DFT results

Dy5(BO3)2F9 [No. 15] / r2SCAN / conduction-band effective mass 1.20 m₀
RbCe2Cl6 [C2/c] / r2SCAN+U / 3p-projected electron count per Cl site in the occupied bands 5.5 / DOS-weighted average of E − E_VBM over occupied Cl 3p states -5.62 eV
NbW3Mo6 [No. 11] / r2SCAN / mean atomic volume 15.9 Å³ per atom
Ti3Nb13 [No. 38] / r2SCAN / mean atomic volume 17.9 Å³ per atom
Fr3CoF6 [No. 2] / r2SCAN+U / mh* at 18° from [1−1−1] 38 m₀
Ba2Ag3In5 [No. 72] / r2SCAN / density of states at the Fermi energy 0.50 per eV per atom
Zr8Pd3Au [No. 123] / r2SCAN / rigidity modulus 49.3 GPa / Young's modulus E 131 GPa / Poisson's ratio (μ) 0.33 / density ρ 8.49 g/cm³ / bulk modulus of elasticity 129 GPa / universal anisotropy index A^U 0.75
TiRhIn5 [No. 123] / r2SCAN / elastic constant C11 144 GPa / elastic constant C12 43.8 GPa / elastic constant C13 69.6 GPa / elastic constant C33 138 GPa / elastic constant C44 34.1 GPa / elastic constant C66 31.9 GPa
YAg6Al4 [No. 187] / r2SCAN / mean Bader basin volume V_Bader of Y 17.7 Å3 / mean Bader basin volume V_Bader of Ag 22.7 Å3 / mean Bader basin volume V_Bader of Al 11.4 Å3
ZrSn2O6 [No. 162] / r2SCAN / rigidity modulus 102 GPa / Young's modulus E 261 GPa / Poisson's ratio (μ) 0.28 / density ρ 6.41 g/cm³ / bulk modulus of elasticity 198 GPa / universal anisotropy index A^U 0.48
Ti2FeRh5B2 [No. 127] / r2SCAN / principal EFG component Vzz at the Ti site 2.64 ×10²¹ V/m² / EFG asymmetry (Ti) 0.72 / magnitude of CQ(Ti) 15.8 MHz / highest NQR transition frequency for Ti 3.19 MHz / principal EFG component Vzz at the Fe site 4.53 ×10²¹ V/m² / EFG asymmetry (Fe) 0.00
Ti3Pt2Ga2 [No. 12] / r2SCAN / 4p-projected electron count per Ga site in the occupied bands 2.5 / band center ε_4p − EF of occupied Ga states -3.63 eV
Pb3Cd3(BO3)4 [No. 176] / r2SCAN / hole effective mass in the ab plane 10 m₀ / m*h,∥c 0.99 m₀
Ba3Au3Ga2 [No. 63] / r2SCAN / ε″ (interband, 3 eV) 8.3 / ε″ (interband, 5 eV) 6.4
C5H5CuN3O5 [No. 62] / r2SCAN+rVV10 / relative change in magnetic moment per unit volumetric strain, (dM/M)/(dV/V) 0.03 / bulk modulus of elasticity 32.3 GPa
ZrTe2 [P63mc] / r2SCAN+rVV10 / plasma frequency ωp 1.51 eV / RMS Fermi velocity 3.36 ×10⁵ m/s / electrical resistivity times electron MFP 85.5 ×10⁻¹⁶ Ω m² / lowest Drude plasma frequency 0.32 eV / largest principal plasma frequency 1.84 eV / ρλ product along the best axis 58.2 ×10⁻¹⁶ Ω m²